HSE06 ΔSCF on r2SCAN+rVV10 geometries gives a surface O atom (bonded to 2 Hf, and to Hf of the adsorbate; 0.1 Å below the adsorbate-free surface's top heavy atom) beside the adsorbed product of the step O-H* + (O)2HfCl2* → (O)3HfCl* + HCl (earlier: HfCl4 binds at O-H and loses Cl as HCl, then the grafted group loses Cl as HCl to another O-H) on hydroxylated m-HfO₂(001) at a bridging OH coverage of 7.6 nm⁻² (surface concentration Γ = 0.95 nm⁻²) (remark: its lab check passed, but had no case like this; the product may have lower forms) an O 1s core-level binding energy (CLBE, from the surface's pre-adsorption vacuum level, aligned to one measured peak) of 534.95 eV and an O 1s binding energy shift relative to the substrate peak of -0.36 eV.
r2SCAN ΔSCF on r2SCAN+rVV10 geometries predicts that an O atom (in a molecule with no bond to the surface; bonded to C and Si; one of 3 alike) of intact adsorbed (3-aminopropyl)triethoxysilane on α-cristobalite SiO2(101) with 2.4 OSiMe3 and 2.4 OH per nm² (coverage 0.61 per nm²) (remark: its lab check passed, but had no case like this; one of several forms of this termination) has an O 1s core-level binding energy (CLBE, from the surface's pre-adsorption vacuum level, aligned to one measured peak) of 537.00 eV, an O 1s binding energy shift relative to the substrate peak of -0.26 eV, an O 1s CLS in the initial-state approximation, relative to the substrate peak of -0.26 eV and an O 1s core-level shift from the substrate line (final-state part only) of 0.00 eV.
PBEsol ΔSCF on r2SCAN+rVV10 geometries gives a surface O atom (bonded to H and 3 Zn; donating an H bond to S; 0.1 Å below the adsorbate-free surface's top heavy atom) beside reacted EtSH (split into C2H5S (on Zn) and H (on O)) on pristine wurtzite ZnO(101̄0) (surface concentration Γ = 0.75 nm⁻²) (remark: its lab check passed, but had no case like this; other products may be lower) an O 1s core-level binding energy (CLBE, from the surface's pre-adsorption vacuum level, aligned to one measured peak) of 536.97 eV and an O 1s binding energy shift relative to the substrate peak of 1.36 eV.
HSE06 ΔSCF on r2SCAN+rVV10 geometries gives a surface O atom (bonded to 3 Zr, and to Hf of the adsorbate; 0.3 Å below the adsorbate-free surface's top heavy atom) beside intact adsorbed HfI4 on clean monoclinic ZrO₂(1̄11) surface (surface concentration Γ = 0.75 nm⁻²) (remark: its lab check passed, but had no case like this) an O 1s core-level binding energy (CLBE, from the surface's pre-adsorption vacuum level, aligned to one measured peak) of 535.26 eV and an O 1s binding energy shift relative to the substrate peak of 0.08 eV.